Computed values

r²SCAN+rVV10 with HSE06 band edges predicts that Gd₃NbO₇(010) (Cmcm)/Cu₂ZnSnS₄(001) (I4̄) (remark: 4f levels left out) has a valence band lineup (Gd₃NbO₇ measured from Cu₂ZnSnS₄) of -3.15 eV and a conduction band lineup (Gd₃NbO₇ measured from Cu₂ZnSnS₄) of -0.216 eV. r²SCAN+rVV10 with HSE06 band edges gives Lu₂O₃(100) (Ia3̄)/Sr₄P₂O(001) (I4/mmm) a valence band lineup (Lu₂O₃ measured from Sr₄P₂O) of -3.67 eV and a conduction band lineup (Lu₂O₃ measured from Sr₄P₂O) of 0.138 eV. r²SCAN+rVV10 with HSE06 band edges predicts that LaOS(110) (Cmce)/KTbS₂(0001) (R3̄m), lattice match 2 (remark: 4f levels left out) has a valence band lineup (LaOS measured from KTbS₂) of 0.646 eV and a conduction band lineup (LaOS measured from KTbS₂) of 0.0193 eV. r²SCAN+rVV10 with HSE06 band edges gives P-3m1 La2O2S(0001) on Fm-3m GeTe(111) a valence band lineup (La₂O₂S measured from GeTe) of -2.77 eV and a conduction band lineup (La₂O₂S measured from GeTe) of 1.03 eV. As measured, the interface of HfO2 with ZnO has a conduction band offset of 2.29 eV (HfO2's edge is the higher). r²SCAN+rVV10 with HSE06 band edges gives ZnO(101̄0) (P6₃mc)/HfO₂(001) (P4₂/nmc) a valence band lineup (ZnO measured from HfO₂) of 1.36 eV and a conduction band lineup (ZnO measured from HfO₂) of -2.42 eV. r²SCAN+rVV10 with HSE06 band edges gives Mg₂Si(111) (Fm3̄m)/BaO₂(001) (I4/mmm) a valence band lineup (Mg₂Si measured from BaO₂) of 3.20 eV and a conduction band lineup (Mg₂Si measured from BaO₂) of -0.118 eV. r²SCAN+rVV10 with HSE06 band edges gives SnS₂(0001) (P3̄m1)/Xe(111) (Fm3̄m) a valence band lineup (SnS₂ measured from Xe) of 0.646 eV and a conduction band lineup (SnS₂ measured from Xe) of -4.04 eV. r²SCAN+rVV10 with HSE06 band edges predicts that Ag₂MoO₄(111) (Fd3̄m)/CaF₂(111) (Fm3̄m), lattice match 2 has a valence band lineup (Ag₂MoO₄ measured from CaF₂) of 3.16 eV and a conduction band lineup (Ag₂MoO₄ measured from CaF₂) of -2.83 eV.